Sc₄SbS₂ (Cmcm) was studied in DFT (PBEsol), where its calculated band gap equals 0.0 eV.

Within PBEsol+DMFT, V₂Si (I4/mmm) is found to have a long-time d-shell moment in the paramagnet (maximum over sites) of 0.129 μB, a maximum equal-time d-shell moment of 1.852 μB and a mass enhancement m*/m of 1.248.